Task: estimate the GGA-PBEsol result for Ba2Sr6Ca (space group C2/m).
Answer: formation energy 0.0 eV atom⁻¹

Task: estimate the vdW-DF2 result for Co4NiPtAl6 (space group C2/m) (remark: doubtful: it includes the strain energy of another functional's geometry).
Answer: formation energy -0.6 eV atom⁻¹

Q: What does HSE give for the (100) surface plane of LiMgBN2 (space group I-4m2) (11.3 Å slab)?
A: The mean distance to the closest neighbouring atom is 1.613 Å, the film thickness measured between the outermost atomic centers is 9.535 Å and the shortest interatomic distance is 1.316 Å.

Task: estimate the HSE result for a Ga-for-Zn substitution in Ni4Cu3Zn (space group I4/mmm) (1 out of 4).
Answer: energy of substitution -1.1 eV

Task: estimate the r²SCAN result for a Cu-for-Au substitution in Pd5AuIn4 (space group P4/mmm) (1 out of 4).
Answer: lattice parameter a 3.290 Å, c-axis lattice parameter 15.74 Å, average distance from the dopant site to its 14 nearest neighbors 2.926 Å and lattice volume change on a per-atom basis -0.786 %

Q: What does HSE give for a (10-10) film of GaF3 (about 7 Å thick, with Br for the outermost F)?
A: The VBM depth below vacuum is 8.8 eV.

Q: What does GGA-PBEsol give for KLi2NiO2 (space group I4/mmm) (remark: doubtful: the average over energy may be far from the value at the Fermi level itself, and can even change the other way)?
A: The D(E) averaged from about 0.4 eV below to about 0.4 eV above EF is 0.438 states/eV per atom.

Q: What does LDA give for a neutral vacancy on the Rh sublattice in Mg3TiRh4 (space group P4/mmm) (relative to the pure elements, supercell of 32 atoms) (remark: doubtful: it includes the strain energy of another functional's geometry)?
A: The formation energy E_f is 1.8 eV.

Q: What does LDA (VWN) give for VRu2Ga (space group P42/mmc)?
A: The calculated Eg is 0.0 eV.

Task: estimate the GGA-PBEsol result for Mn5Fe (space group Cmmm) (remark: doubtful).
Answer: bulk modulus K 200 GPa

Task: estimate the HSEsol result for the (001) surface of UTcC2 (space group Pnma) (11.0 Å film).
Answer: calculated Eg 0.0 eV

Q: What does GGA-PBEsol give for the (010) surface of Cs2AgCuO4 (space group Amm2) (13.0 Å film)?
A: The surface energy per unit area is 0.2 J/m².

Q: What does r²SCAN give for ordered ZnP0.5As1.5 (space group Cmc21)?
A: The V/N is 22 Å³/atom.

Q: What does r²SCAN give for a (100) surface slab of Pd2AuIn2 (thickness t ≈ 11 Å (ordered-cell indices), Sb substitution at the outermost In sites)?
A: The work function is 4.6 eV.

Q: What does PBEsol+D3(BJ) give for UPdSn (space group P63/mmc)?
A: The magnetic moment is 0.9 μB/atom.

Q: What does GGA-PBEsol give for TiTa2Se4 (space group C2/m)?
A: The bulk modulus K is 97 GPa.

Q: What does r²SCAN+SOC give for PbCd2ZnSe4 (space group Cm)?
A: The electron effective mass m* is 0.20 m₀.

Task: estimate the GGA-PBEsol result for In2GaAl2Sb5 (space group I-4m2).
Answer: Debye temperature from elastic wave velocities 234.8 K

Q: What does GGA-PBEsol give for NaCl (space group Immm) ((110) biaxial strain, ε∥ = +0.75%)?
A: The lattice parameter a is 3.926 Å, the lattice constant b is 3.997 Å and the c-axis lattice parameter is 5.653 Å.

Task: estimate the r²SCAN+SOC result for a neutral native Rh interstitial in BaRhAl6 (space group P4/mmm) (relative to the pure elements, supercell of 32 atoms).
Answer: formation energy E_f -1.8 eV

Task: estimate the rSCAN result for the (010) surface of Sr3SSe2 (space group Immm) (6.1 Å film) (remark: doubtful: it includes the strain energy of another functional's geometry).
Answer: surface energy per unit area 0.4 J/m²

Task: estimate the r²SCAN+rVV10 result for Yb4Rh7Sb6 (space group Im-3m).
Answer: D(E) averaged from about 0.4 eV below to about 0.4 eV above EF 3.658 states/eV per atom

Q: What does DD-RSH-CAM give for a Sn-for-Pb substitution in PbTiO3 (space group P21/m) (1 out of 6)?
A: The calculated width of the largest electronic gap close to EF is 3.994 eV and the calculated electronic gap between occupied and empty levels is 3.994 eV.

Q: What does HSE give for La3Ag2Al7 (space group R-3m)?
A: The D(E) averaged from about 0.4 eV below to about 0.4 eV above EF is 0.328 states/eV per atom.

Q: What does HSE give for the (001) surface plane of Zr3Zn4In2 (space group C2/m) (14.7 Å slab) (remark: doubtful: it includes the strain energy of another functional's geometry)?
A: The surface energy per unit area is 1.4 J/m².

Q: What does r²SCAN+D3(BJ) give for Ta3TeS (space group Cmcm)?
A: The V/N is 21 Å³/atom.

Q: What does r²SCAN give for CsKO2 (space group C2/c)?
A: The calculated width of the largest electronic gap close to EF is 2.534 eV and the calculated electronic gap between occupied and empty levels is 2.534 eV.

Task: estimate the r²SCAN+rVV10 result for neutral Pt on the Se site (next to 3 Sn) in SnPtSe4 (space group P-3m1) (calculated in a cell of 24 atoms).
Answer: D(E) averaged from about 0.4 eV below to about 0.4 eV above EF 0.127 states/eV per atom

Q: What does PET-OMat-S+D3(BJ) (machine-learned potential) give for a Sr-for-La substitution in La2SnI2 (space group R-3m) (1 out of 14)?
A: The energy of substitution is 0.3 eV.

Task: estimate the TASK result for Cs2SCl4Br2 (space group I4/mmm).
Answer: calculated Eg 2.6 eV

Task: estimate the r²SCAN result for KV2Cl6 (space group P-31m).
Answer: V/N 27 Å³/atom

Task: estimate the GGA-PBEsol result for a Cu-for-Zn substitution in Hf2Co2Pt2ZnAl (space group P-4m2) (1 out of 4) (remark: doubtful).
Answer: total magnetization of the cell 9.093 μ_B